First-principles data

Mg6Rh5Pd [Cmmm] / DFT (r2SCAN) / states at the Fermi level per eV per atom of its element (Rh 4d) 0.65 / states at the Fermi level per eV per atom of its element (Pd 4d) 0.23
La6MgGa [I4/mmm] / DFT (r2SCAN) / field gradient Vzz (Mg) -0.72 ×10²¹ V/m² / field gradient's asymmetry (Mg) 0.00 / quadrupole coupling size (Mg) 3.49 MHz / highest NQR line (Mg) 1.05 MHz / field gradient Vzz (Ga) -1.64 ×10²¹ V/m² / field gradient's asymmetry (Ga) 0.00
sodium gold antimonide Na2AuSb [Cmcm] / r2SCAN+rVV10 / nearest neighbours (Au–Sb) 2.67 Å / nearest neighbours (Na–Sb) 3.12 Å
AuAsO4 [C2/c] / r2SCAN shifted to the HSE06 gap / refractive index at 589 nm (along b) 1.86 / refractive index at 589 nm (at 48° from c) 2.04 / refractive index at 589 nm (at 42° from a) 2.14
rubidium chromium chloride RbCrCl3 [C2/c] / hybrid DFT (HSE06) / theoretical band gap 3.23 eV
CoNi9Zn2 intermetallic [P4/mmm] / DFT (r2SCAN) / plasma frequency 5.06 eV / rms Fermi velocity 4.19 ×10⁵ m/s / resistivity times mean free path 10.1 ×10⁻¹⁶ Ω m² / lowest plasma frequency 4.62 eV / highest plasma frequency 5.26 eV / resistivity times mean free path along best axis 8.89 ×10⁻¹⁶ Ω m²
thallium rhodium uranium sulfide Tl2Rh2US6 [C2/m] / DFT (r2SCAN) / energy of formation -0.90 eV/atom
Sr3Pd4As4 [Immm] / DFT (r2SCAN) / states at the Fermi level per eV per atom of its element (Sr 4d) 0.30 / states at the Fermi level per eV per atom of its element (Pd 4d) 0.42 / states at the Fermi level per eV per atom of its element (As 4s) 0.048 / states at the Fermi level per eV per atom of its element (As 4p) 0.57
Li4Zn(PO4)2 [P21/c] / DFT (r2SCAN) / energy above hull 3 meV/atom / cohesive energy 4.95 eV/atom / density 2.91 g/cm³
Sr3As2 [Pnma] / r2SCAN+rVV10 shifted to the HSE06 gap / theoretical onset above band gap 0.16 eV / onset of direct absorption at 10 per μm 2.24 eV / direct absorption at 589 nm 7.4 per μm / efficiency of an ideal solar cell 0.5 μm thick by direct absorption 27.3 %
Mo3Te4S2 [P3m1] / r2SCAN+rVV10 / theoretical band gap with spin-orbit coupling 0.00 eV
chromium zirconium oxide Cr2ZrO8 [P-3m1] / r2SCAN+rVV10 shifted to the HSE06 gap / refractive index at long wavelengths 2.25 / electronic permittivity 5.05 / refractive index at 589 nm 2.38 / birefringence at long wavelengths 0.022 / birefringence at 589 nm 0.013 / Abbe number 12